When the aqueous oxidation of the Si-Si bond of SiH-Si under the dimer of a nine-atom cage cut from Si(100) and capped with H (a cluster model of silicon) by peracetic acid (one-step oxidation, [etchant] = 1 M, 3 extra explicit H2O) is calculated with ωB97M-V/SMD//B3LYP-D4 (remark: this method missed its lab check), the gas-phase electronic contribution to the activation free energy at 25 °C is 100.3 kJ mol⁻¹, the implicit solvation term in ΔG‡ (25 °C) is -42.3 kJ mol⁻¹, the vibrational zero-point term in the activation Gibbs energy at T = 25 °C is -2.4 kJ mol⁻¹, the thermal enthalpy contribution to ΔG‡ at 25 °C is -0.2 kJ mol⁻¹ and the −TΔS contribution to ΔG‡ at 25 °C is 57.4 kJ mol⁻¹.

When the aqueous cleavage of the Si-C bond of Si(OH)3-CH2Cl (a cluster model of a low-k film, as made or after a plasma) by water (3 further explicit waters, in pure water, associative path) is calculated with ωB97M-V/SMD//B3LYP-D4 (remark: this method missed its lab check), the gas-phase electronic contribution to the activation free energy at 25 °C is 112.7 kJ mol⁻¹, the implicit solvation term in ΔG‡ (25 °C) is 4.3 kJ mol⁻¹, the vibrational zero-point term in the activation Gibbs energy at T = 25 °C is 6.1 kJ mol⁻¹, the thermal enthalpy contribution to ΔG‡ at 25 °C is -4.5 kJ mol⁻¹ and the −TΔS contribution to ΔG‡ at 25 °C is 52.2 kJ mol⁻¹.

When the aqueous cleavage of the Si-O bond of SiH3-OSiH3 (a cluster model of hydrogen silsesquioxane) by OH⁻ (3 further explicit waters, etchant at 1 mol/L, associative path) is calculated with ωB97M-V/SMD//B3LYP-D4 (remark: this method missed its lab check; rough, as its top isn't a saddle), the gas-phase electronic contribution to the activation free energy at 25 °C is -23.3 kJ mol⁻¹, the implicit solvation term in ΔG‡ (25 °C) is 4.8 kJ mol⁻¹, the vibrational zero-point term in the activation Gibbs energy at T = 25 °C is 7.9 kJ mol⁻¹, the thermal enthalpy contribution to ΔG‡ at 25 °C is 1.4 kJ mol⁻¹ and the −TΔS contribution to ΔG‡ at 25 °C is 46.5 kJ mol⁻¹.

We ran ωB97M-V/SMD//B3LYP-D4 on the aqueous cleavage of the Si-Ge bond of SiH3-GeH3 (a cluster model of SiGe) by water (3 further explicit waters, in pure water, direct path with no adduct) (remark: this method missed its lab check; ωB97M-V's barriers for Ge and SiGe are far above those from measured etch rates) and found that its gas-phase electronic contribution to the activation free energy at 25 °C is 141.5 kJ mol⁻¹, its implicit solvation term in ΔG‡ (25 °C) is -65.7 kJ mol⁻¹, its vibrational zero-point term in the activation Gibbs energy at T = 25 °C is -6.3 kJ mol⁻¹, its thermal enthalpy contribution to ΔG‡ at 25 °C is -0.7 kJ mol⁻¹ and its −TΔS contribution to ΔG‡ at 25 °C is 39.1 kJ mol⁻¹.

We ran ωB97M-V/SMD//B3LYP-D4 on the aqueous cleavage of the Si-O bond of Si(OH)2-O in the ring Si(OH)2O(SiH2O)2 (a cluster model of strained SiO2) by HF with H3O⁺ (microsolvated by 3 additional H2O, c(preassociated etchant) = 1 mol/L, associative path) (remark: this method missed its lab check) and found that its gas-phase electronic contribution to the activation free energy at 25 °C is 7.3 kJ mol⁻¹, its implicit solvation term in ΔG‡ (25 °C) is -22.1 kJ mol⁻¹, its vibrational zero-point term in the activation Gibbs energy at T = 25 °C is 17.8 kJ mol⁻¹, its thermal enthalpy contribution to ΔG‡ at 25 °C is -2.6 kJ mol⁻¹ and its −TΔS contribution to ΔG‡ at 25 °C is 61.5 kJ mol⁻¹.

When the aqueous cleavage of the Si-Si bond of Si(OH)2F-SiH3 (a cluster model of silicon) by OH⁻ (3 further explicit waters, etchant at 1 mol/L, associative path) is calculated with ωB97M-V/SMD//B3LYP-D4 (remark: this method missed its lab check), the gas-phase electronic contribution to the activation free energy at 25 °C is 45.7 kJ mol⁻¹, the implicit solvation term in ΔG‡ (25 °C) is 3.7 kJ mol⁻¹, the vibrational zero-point term in the activation Gibbs energy at T = 25 °C is -5.2 kJ mol⁻¹, the thermal enthalpy contribution to ΔG‡ at 25 °C is -3.0 kJ mol⁻¹ and the −TΔS contribution to ΔG‡ at 25 °C is 5.7 kJ mol⁻¹.

When Ge–O bond cleavage in Ge(OH)₃-OSiH₃, a cluster model of oxidized SiGe, via acidic hydrolysis with H₃O⁺ in aqueous solution (3 extra explicit H2O, [etchant] = 1 M, associative pathway) is calculated with ωB97M-V/SMD//B3LYP-D4 (remark: this method missed its lab check; probably too high, as the hydronium must stay beside the bond), the gas-phase electronic contribution to the activation free energy at 25 °C is -38.7 kJ mol⁻¹, the implicit solvation term in ΔG‡ (25 °C) is 34.1 kJ mol⁻¹, the vibrational zero-point term in the activation Gibbs energy at T = 25 °C is 3.8 kJ mol⁻¹, the thermal enthalpy contribution to ΔG‡ at 25 °C is -4.2 kJ mol⁻¹ and the −TΔS contribution to ΔG‡ at 25 °C is 64.5 kJ mol⁻¹.

We ran ωB97M-V/SMD//B3LYP-D4 on hydrolytic cleavage of the gallium–nitrogen bond of the GaN model compound Ga(OH)₂(H₂O)-NHGa(OH)₂(H₂O) by H2O in an aqueous medium (pure-water hydrolysis, 3 explicit water molecules added) (remark: this method missed its lab check; the metal has fewer neighbors than in many solids, so may react far more easily than its film; the metal may hold too few waters; ωB97M-V's barriers on metals are below measured ones; forms with a further bridge, which can be much lower, were left out) and found that its gas-phase electronic contribution to the activation free energy at 25 °C is 39.8 kJ mol⁻¹, its implicit solvation term in ΔG‡ (25 °C) is 23.8 kJ mol⁻¹, its vibrational zero-point term in the activation Gibbs energy at T = 25 °C is -5.4 kJ mol⁻¹, its thermal enthalpy contribution to ΔG‡ at 25 °C is -2.0 kJ mol⁻¹ and its −TΔS contribution to ΔG‡ at 25 °C is 4.4 kJ mol⁻¹.

We ran ωB97M-V/SMD//B3LYP-D4 on the aqueous B(OH)₂-OSi(OH)₃ + H2O reaction with H₃PO₄ assistance (B-O cleavage, borosilicate glass cluster model) (3 extra explicit H2O, [etchant] = 1 M, associative pathway) (remark: this method missed its lab check) and found that its gas-phase electronic contribution to the activation free energy at 25 °C is -71.4 kJ mol⁻¹, its implicit solvation term in ΔG‡ (25 °C) is 58.1 kJ mol⁻¹, its vibrational zero-point term in the activation Gibbs energy at T = 25 °C is 7.4 kJ mol⁻¹, its thermal enthalpy contribution to ΔG‡ at 25 °C is -4.6 kJ mol⁻¹ and its −TΔS contribution to ΔG‡ at 25 °C is 66.5 kJ mol⁻¹.

When the Si–N bond-breaking reaction between HF₂⁻ and a cluster mimicking silicon nitride (Si(OH)₃-NH₂) under aqueous conditions (3 extra explicit H2O, [etchant] = 1 M, associative pathway) is calculated with ωB97M-V/SMD//B3LYP-D4 (remark: this method missed its lab check; ωB97M-V's Si-N barriers are far below those from measured etch rates), the gas-phase electronic contribution to the activation free energy at 25 °C is 3.7 kJ mol⁻¹, the implicit solvation term in ΔG‡ (25 °C) is -53.5 kJ mol⁻¹, the vibrational zero-point term in the activation Gibbs energy at T = 25 °C is 24.5 kJ mol⁻¹, the thermal enthalpy contribution to ΔG‡ at 25 °C is -4.8 kJ mol⁻¹ and the −TΔS contribution to ΔG‡ at 25 °C is 60.8 kJ mol⁻¹.

We ran ωB97M-V/SMD//B3LYP-D4 on the breaking of the Si-O bond in a cluster model of SiO₂, Si(OH)F₂-OSiH₃, on reaction with HCl in the aqueous phase (microsolvated by 3 additional H2O, c(preassociated etchant) = 1 mol/L, associative path) (remark: this method missed its lab check) and found that its gas-phase electronic contribution to the activation free energy at 25 °C is -8.3 kJ mol⁻¹, its implicit solvation term in ΔG‡ (25 °C) is 38.5 kJ mol⁻¹, its vibrational zero-point term in the activation Gibbs energy at T = 25 °C is 3.8 kJ mol⁻¹, its thermal enthalpy contribution to ΔG‡ at 25 °C is 3.9 kJ mol⁻¹ and its −TΔS contribution to ΔG‡ at 25 °C is 44.1 kJ mol⁻¹.

We ran ωB97M-V/SMD//B3LYP-D4 on the aqueous cleavage of the Si-O bond of Si(OSiH3)F2-OSiH3 (a cluster model of SiO2) by water (helped by NH4⁺) (3 further explicit waters, etchant at 1 mol/L, associative path) (remark: this method missed its lab check) and found that its gas-phase electronic contribution to the activation free energy at 25 °C is 19.2 kJ mol⁻¹, its implicit solvation term in ΔG‡ (25 °C) is -34.9 kJ mol⁻¹, its vibrational zero-point term in the activation Gibbs energy at T = 25 °C is 9.2 kJ mol⁻¹, its thermal enthalpy contribution to ΔG‡ at 25 °C is -3.6 kJ mol⁻¹ and its −TΔS contribution to ΔG‡ at 25 °C is 65.3 kJ mol⁻¹.

When In–As bond scission in aqueous In(OH)₂(H₂O)-AsH₂, a molecular model of InAs, by H2O with the aid of NH₃ (3 extra explicit H2O, [etchant] = 1 M, incoming ligand coordinates to the metal first) is calculated with ωB97M-V/SMD//B3LYP-D4 (remark: this method missed its lab check; the metal has fewer neighbors than in many solids, so may react far more easily than its film; the metal may hold too few waters; ωB97M-V's barriers on metals are below measured ones), the gas-phase electronic contribution to the activation free energy at 25 °C is 152.0 kJ mol⁻¹, the implicit solvation term in ΔG‡ (25 °C) is -19.6 kJ mol⁻¹, the vibrational zero-point term in the activation Gibbs energy at T = 25 °C is -21.4 kJ mol⁻¹, the thermal enthalpy contribution to ΔG‡ at 25 °C is -0.1 kJ mol⁻¹ and the −TΔS contribution to ΔG‡ at 25 °C is 0.0 kJ mol⁻¹.

We ran ωB97M-V/SMD//B3LYP-D4 on aqueous-phase scission of the gallium–oxygen bond in GaF₂(H₂O)-OGa(OH)₂(H₂O) (a molecular model for Ga₂O₃) by the HF₂⁻ ion (3 extra explicit H2O, [etchant] = 1 M, incoming ligand coordinates to the metal first) (remark: this method missed its lab check; the metal has fewer neighbors than in many solids, so may react far more easily than its film; the metal may hold too few waters; ωB97M-V's barriers on metals are below measured ones; forms with a further bridge, which can be much lower, were left out) and found that its gas-phase electronic contribution to the activation free energy at 25 °C is -43.9 kJ mol⁻¹, its implicit solvation term in ΔG‡ (25 °C) is 84.5 kJ mol⁻¹, its vibrational zero-point term in the activation Gibbs energy at T = 25 °C is -4.7 kJ mol⁻¹, its thermal enthalpy contribution to ΔG‡ at 25 °C is -0.6 kJ mol⁻¹ and its −TΔS contribution to ΔG‡ at 25 °C is -1.2 kJ mol⁻¹.

We ran ωB97M-V/SMD//B3LYP-D4 on aqueous-phase scission of the silicon–oxygen bond in Si(OSiH₃)F₂-OSiH₃ (a molecular model for SiO₂) by the NH₂O⁻ ion (3 extra explicit H2O, [etchant] = 1 M, associative pathway) (remark: this method missed its lab check) and found that its gas-phase electronic contribution to the activation free energy at 25 °C is 92.3 kJ mol⁻¹, its implicit solvation term in ΔG‡ (25 °C) is -25.4 kJ mol⁻¹, its vibrational zero-point term in the activation Gibbs energy at T = 25 °C is -3.1 kJ mol⁻¹, its thermal enthalpy contribution to ΔG‡ at 25 °C is -3.5 kJ mol⁻¹ and its −TΔS contribution to ΔG‡ at 25 °C is 9.7 kJ mol⁻¹.

When the aqueous-phase scission of the Si-O linkage by H₃PO₄ in the Si(CH₃)₂(OH)-OSiH₃ cluster representing a low-κ SiCOH dielectric (extra explicit H2O: 3, etchant: 1 mol/L, pathway: direct, no adduct) is calculated with ωB97M-V/SMD//B3LYP-D4 (remark: this method missed its lab check), the gas-phase electronic contribution to the activation free energy at 25 °C is -38.8 kJ mol⁻¹, the implicit solvation term in ΔG‡ (25 °C) is 69.1 kJ mol⁻¹, the vibrational zero-point term in the activation Gibbs energy at T = 25 °C is 6.4 kJ mol⁻¹, the thermal enthalpy contribution to ΔG‡ at 25 °C is -4.9 kJ mol⁻¹ and the −TΔS contribution to ΔG‡ at 25 °C is 65.9 kJ mol⁻¹.